Computed values

According to r2SCAN+rVV10, AlN (wurtzite), Li content 8.33% and Ti content 16.7% of cation sites (zero stress, single Al36Ti8Li4N48 SQS, homogeneous polarization switching via the nonpolar h-BN-like phase) (remark: not checked against measurements) has a switching barrier of 90.1 meV per formula unit, an energy of the reversed state relative to the start, with the dopants left in place of -2.2 meV per formula unit and a spontaneous polarization (half the charge switched along c) of 128.6 μC/cm².

According to PBEsol, GaN (wurtzite), Li content 2.08% and Ti content 4.17% of cation sites (zero stress, single Ga45Ti2LiN48 SQS, lowest-energy unconstrained switching path found, 48 f.u. reversed) (remark: not checked against measurements) has a switching barrier of 104.5 meV per formula unit.

According to r2SCAN, AlN (wurtzite), In content 8.33% and Lu content 8.33% of cation sites (zero stress, single Al40In4Lu4N48 SQS, homogeneous polarization switching via the nonpolar h-BN-like phase) (remark: not checked against measurements) has a switching barrier of 262.8 meV per formula unit, an energy of the reversed state relative to the start, with the dopants left in place of 4.5 meV per formula unit and a spontaneous polarization (half the charge switched along c) of 126.3 μC/cm².

At the r2SCAN+rVV10 level, polar orthorhombic (Pca21) ZrO2 with uncompensated vacancies on 1.56% of the O sites ((001) film at -2% biaxial strain, Zr32O63 cell, uniform polarization reversal through the tetragonal structure) (remark: not checked against measurements) shows a switching barrier of 43.6 meV per formula unit, an energy of the reversed state relative to the start, with the dopants left in place of 0.1 meV per formula unit and a spontaneous polarization (half the charge switched along c) of 61.2 μC/cm².

At the HSE06 on r2SCAN+rVV10 geometries level, Al0.75Sc0.25N (wurtzite), Mg content 8.33% and Zr content 8.33% of cation sites (zero stress, single Al28Sc12Zr4Mg4N48 SQS, lowest-energy unconstrained switching path found, 48 f.u. reversed) (remark: not checked against measurements) shows a switching barrier of 44.6 meV per formula unit.

According to LDA, polar o-ZrO2 with 6.25% of the cations replaced by Sn (ε = +2% (biaxial), (001) film, Zr30Sn2O64 SQS supercell, uniform P reversal, spacer and polar layers trading places) (remark: not checked against measurements) has a switching barrier of 18.2 meV per formula unit, an energy of the reversed state relative to the start, with the dopants left in place of 0.0 meV per formula unit and a spontaneous polarization (half the charge switched along c) of 46.9 μC/cm².

According to LDA, polar orthorhombic (Pca21) ZrO2 with Sr on 3.12% of the cation sites and Ta on 6.25% of the cation sites (stress-free, one quasi-random Zr29Ta2SrO64 cell, lowest unconstrained path found for polarization reversal in 32 formula units) (remark: not checked against measurements) has a switching barrier of 28.2 meV per formula unit.

At the PBEsol level, polar o-Hf0.5Zr0.5O2 with 12.5% of the cations replaced by Ce (ε = -2% (biaxial), (111) film, Hf14Zr14Ce4O64 SQS supercell, uniform P reversal, spacer and polar layers trading places) (remark: not checked against measurements) shows a switching barrier of 21.4 meV per formula unit, an energy of the reversed state relative to the start, with the dopants left in place of 4.7 meV per formula unit and a spontaneous polarization (half the charge switched along c) of 47.7 μC/cm².

According to LDA, ferroelectric orthorhombic Hf0.5Zr0.5O2 (space group Pca21) with 1.56% of the anion sites occupied by N and 1.56% by F (zero stress, single Hf16Zr16O62NF SQS, lowest-energy unconstrained switching path found, 32 f.u. reversed) (remark: not checked against measurements) has a switching barrier of 54.7 meV per formula unit.

According to r2SCAN, Pca2₁ Hf0.75Zr0.25O2 with 3.12% Ca on cation sites, compensated by vacancies on 1.56% of O sites (zero stress, one Hf23Zr8CaO63 SQS supercell, coherent switching path through the t-phase) (remark: not checked against measurements) has a switching barrier of 57.0 meV per formula unit, an energy of the reversed state relative to the start, with the dopants left in place of 15.7 meV per formula unit and a spontaneous polarization (half the charge switched along c) of 47.8 μC/cm².

According to HSE06 on r2SCAN+rVV10 geometries, polar orthorhombic (Pca21) Hf0.5Zr0.5O2 with Sr on 3.12% of the cation sites and compensating vacancies on 1.56% of the O sites ((111) film at +2% biaxial strain, one quasi-random Zr16Hf15SrO63 cell, uniform polarization reversal through the tetragonal structure) (remark: not checked against measurements; the tetragonal structure is no minimum here, so the path may pass by others) has a switching barrier of 35.2 meV per formula unit.

At the r2SCAN level, Pca2₁ HfO2 with 6.25% Ba on cation sites, compensated by vacancies on 3.12% of O sites (film orientation (001), biaxial strain 0%, one Hf30Ba2O62 SQS, switching path: uniform, via Pbcm, oxygen through the cation planes) (remark: not checked against measurements) shows a switching barrier of 150.1 meV per formula unit, an energy of the reversed state relative to the start, with the dopants left in place of 0.0 meV per formula unit and a spontaneous polarization (half the charge switched along c) of 62.9 μC/cm².

At the HSE06 on r2SCAN+rVV10 geometries level, Pca2₁ ZrO2 with Mg on 6.25% and Nb on 12.5% of the cation sites (no applied stress, one quasirandom Zr26Nb4Mg2O64 supercell, single-domain homogeneous reversal, Pbcm-mediated, O crossing from one side of the cation planes to the other) (remark: not checked against measurements) shows a switching barrier of 159.2 meV per formula unit.

At the PBEsol level, polar orthorhombic (Pca21) HfO2 with Ag on 6.25% of the cation sites and compensating vacancies on 4.69% of the O sites (stress-free, one quasi-random Hf30Ag2O61 cell, lowest unconstrained path found for polarization reversal in 32 formula units) (remark: not checked against measurements) shows a switching barrier of 17.8 meV per formula unit.

According to r2SCAN+rVV10, wurtzite AlN with 8.33% Y on the cation sublattice (+2% biaxially strained (0001) film, disorder represented by a single Al44Y4N48 SQS, concerted polarization flip through the flat-layered hexagonal structure) (remark: not checked against measurements) has a switching barrier of 270.4 meV per formula unit and an energy of the reversed state relative to the start, with the dopants left in place of 0.5 meV per formula unit.

According to HSE06 on r2SCAN+rVV10 geometries, Pca2₁ HfO2 with 12.5% Gd on cation sites, compensated by vacancies on 3.12% of O sites ((001) film, 0% biaxial strain, one Hf28Gd4O62 SQS, lowest-barrier unconstrained switching path found, 32 f.u.) (remark: not checked against measurements; the saddle is unconfirmed) has a switching barrier of 39.3 meV per formula unit.

According to HSE06 on r2SCAN+rVV10 geometries, polar orthorhombic (Pca21) HfO2 with Sc on 6.25% of the cation sites and compensating vacancies on 1.56% of the O sites ((111) film at +2% biaxial strain, one quasi-random Hf30Sc2O63 cell, uniform polarization reversal through the tetragonal structure) (remark: not checked against measurements) has a switching barrier of 54.2 meV per formula unit.

According to r2SCAN, Pca2₁ Hf0.75Zr0.25O2 with 6.25% Sc on cation sites, compensated by vacancies on 1.56% of O sites (stress-free cell, one SQS of composition Hf23Zr7Sc2O63, uniform +P to -P reversal, polar ↔ spacer layers) (remark: not checked against measurements; another path to the same state is lower) has a switching barrier of 76.6 meV per formula unit.

At the r2SCAN level, AlN (wurtzite), Ca content 8.33% and Ti content 8.33% of cation sites ((0001) film, +2% biaxial strain, one Al40Ca4Ti4N48 SQS, lowest-barrier unconstrained switching path found, 48 f.u.) (remark: not checked against measurements) shows a switching barrier of 62.9 meV per formula unit.

According to HSE06 on r2SCAN+rVV10 geometries, Pca2₁ Hf0.5Zr0.5O2 with 6.25% Mg on cation sites, compensated by vacancies on 3.12% of O sites (ε = 0% (biaxial), (111) film, Hf15Zr15Mg2O62 SQS supercell, uniform P reversal, spacer and polar layers trading places) (remark: not checked against measurements) has a switching barrier of 52.1 meV per formula unit.

According to LDA, wurtzite AlN with Zn on 8.33% of the cation sites and Hf on 8.33% of the cation sites ((0001) film at +3% biaxial strain, one quasi-random Al40Zn4Hf4N48 cell, uniform polarization reversal through the layered hexagonal structure) (remark: not checked against measurements) has a switching barrier of 141.1 meV per formula unit, an energy of the reversed state relative to the start, with the dopants left in place of -2.1 meV per formula unit and a spontaneous polarization (half the charge switched along c) of 109.3 μC/cm².

At the HSE06 on r2SCAN+rVV10 geometries level, Pca2₁ Hf0.5Zr0.5O2 with 6.25% Tm on cation sites, compensated by vacancies on 1.56% of O sites (stress-free cell, one SQS of composition Hf15Zr15Tm2O63, uniform +P to -P reversal, polar ↔ spacer layers) (remark: not checked against measurements; the band's highest image may be no saddle) shows a switching barrier of 47.2 meV per formula unit.

At the HSE06 on r2SCAN+rVV10 geometries level, GaN (wurtzite), Zn content 16.7% and Hf content 16.7% of cation sites ((0001) film, -2% biaxial strain, one Ga32Zn8Hf8N48 SQS, lowest-barrier unconstrained switching path found, 48 f.u.) (remark: not checked against measurements) shows a switching barrier of 94.5 meV per formula unit.

At the r2SCAN level, polar orthorhombic (Pca21) HfO2 with In on 6.25% of the cation sites and compensating vacancies on 1.56% of the O sites ((111) film at +2% biaxial strain, one quasi-random Hf30In2O63 cell, uniform polarization reversal through the tetragonal structure) (remark: not checked against measurements; the tetragonal structure is distorted) shows a switching barrier of 48.3 meV per formula unit, an energy of the reversed state relative to the start, with the dopants left in place of -6.6 meV per formula unit and a spontaneous polarization (half the charge switched along c) of 43.3 μC/cm².

At the HSE06 on r2SCAN+rVV10 geometries level, Pca21-phase Hf0.5Zr0.5O2 doped with 6.25% Al and 3.12% Ti (cation-site basis) and containing 1.56% compensating O vacancies (O-site basis) (no applied stress, one quasirandom Zr15Hf14Al2TiO63 supercell, single-domain homogeneous reversal, Pbcm-mediated, O crossing from one side of the cation planes to the other) (remark: not checked against measurements) shows a switching barrier of 169.7 meV per formula unit.

At the r2SCAN+rVV10 level, polar orthorhombic (Pca21) HfO2 with Mg on 6.25% of the cation sites and Mo on 6.25% of the cation sites (stress-free, one quasi-random Hf28Mg2Mo2O64 cell, uniform polarization reversal with oxygen crossing the cation planes, through Pbcm) (remark: not checked against measurements) shows a switching barrier of 143.6 meV per formula unit, an energy of the reversed state relative to the start, with the dopants left in place of 3.4 meV per formula unit and a spontaneous polarization (half the charge switched along c) of 69.0 μC/cm².

At the LDA level, Pca2₁ ZrO2 with Sc on 12.5% and Mo on 6.25% of the cation sites (no applied stress, one quasirandom Zr26Sc4Mo2O64 supercell, single-domain homogeneous reversal, Pbcm-mediated, O crossing from one side of the cation planes to the other) (remark: not checked against measurements) shows a switching barrier of 137.2 meV per formula unit, an energy of the reversed state relative to the start, with the dopants left in place of -0.9 meV per formula unit and a spontaneous polarization (half the charge switched along c) of 69.8 μC/cm².

At the HSE06 on r2SCAN+rVV10 geometries level, Pca2₁ HfO2 with 6.25% La on cation sites, compensated by vacancies on 1.56% of O sites ((001) film, 0% biaxial strain, one Hf30La2O63 SQS, lowest-barrier unconstrained switching path found, 32 f.u.) (remark: not checked against measurements) shows a switching barrier of 23.0 meV per formula unit.

According to r2SCAN+rVV10, Al0.75Sc0.25N (wurtzite), Mg content 8.33% and Hf content 8.33% of cation sites (zero stress, single Al28Sc12Hf4Mg4N48 SQS, homogeneous polarization switching via the nonpolar h-BN-like phase) (remark: not checked against measurements) has a switching barrier of 52.0 meV per formula unit, an energy of the reversed state relative to the start, with the dopants left in place of 5.8 meV per formula unit and a spontaneous polarization (half the charge switched along c) of 104.5 μC/cm².

According to HSE06 on r2SCAN+rVV10 geometries, AlN (wurtzite), Zn content 8.33% and Sn content 8.33% of cation sites (zero stress, single Al40Zn4Sn4N48 SQS, homogeneous polarization switching via the nonpolar h-BN-like phase) (remark: not checked against measurements) has a switching barrier of 258.3 meV per formula unit.

According to r2SCAN, polar orthorhombic (Pca21) Hf0.5Zr0.5O2 with Sc on 9.38% of the cation sites and P on 9.38% of the cation sites (stress-free, one quasi-random Hf13Zr13Sc3P3O64 cell, uniform polarization reversal with oxygen crossing the cation planes, through Pbcm) (remark: not checked against measurements) has a switching barrier of 149.9 meV per formula unit, an energy of the reversed state relative to the start, with the dopants left in place of -1.2 meV per formula unit and a spontaneous polarization (half the charge switched along c) of 83.0 μC/cm².

According to HSE06 on r2SCAN+rVV10 geometries, wurtzite ZnO with Be on 25% of the cation sites ((0001) film at +3% biaxial strain, one quasi-random Zn36Be12O48 cell, uniform polarization reversal through the layered hexagonal structure) (remark: not checked against measurements) has a switching barrier of 166.8 meV per formula unit.